First-principles data

MoW4Nb3 (P4/mmm) by r2SCAN => length of lattice vector a 3.208 Å, lattice parameter c 12.86 Å
PdCaBa3 (R-3m), Ti_{Ca} center, 1 out of 7 by r2SCAN => length of lattice vector a 8.915 Å, lattice parameter c 10.93 Å, mean distance between the dopant and its 12 nearest neighbours 4.329 Å, relative change in volume per atom -1.030 %
AlCo5NbTi (P4/mmm) by r2SCAN => length of lattice vector a 3.816 Å, lattice parameter c 6.564 Å
Sn2Mg2Sr (Cmme) by PBEsol => length of lattice vector a 6.679 Å, b lattice parameter 6.741 Å, lattice parameter c 12.14 Å